Calculated properties

intermetallic VCrNi₂ (I-4m2) by DFT-r2SCAN → max. atomic moment 2.63 μ_B, magnetization 0.82 T, spin polarization ratio at the Fermi energy (absolute value) 7 %, E(lowest non-FM order) − E(FM) 117 meV per magnetic atom
MnV₁₁N₆H₂ (Cm) by DFT-r2SCAN (remark: the magnetic order is undecided) → max. atomic moment 2.75 μ_B, magnetization 0.17 T, spin polarization ratio at the Fermi energy (absolute value) 12 %, E(lowest non-FM order) − E(FM) 2 meV per magnetic atom
GaMoO2 (P2/m) by DFT-r2SCAN → max. atomic moment 0.38 μ_B, magnetization 0.00 T, E(lowest non-FM order) − E(FM) -27 meV per magnetic atom
magnesium chromium arsenide (Mg₅CrAs₄) (P-3m1) by r2SCAN+rVV10 (remark: the magnetic order is undecided) → max. atomic moment 3.50 μ_B, magnetization 0.02 T, spin polarization ratio at the Fermi energy (absolute value) 30 %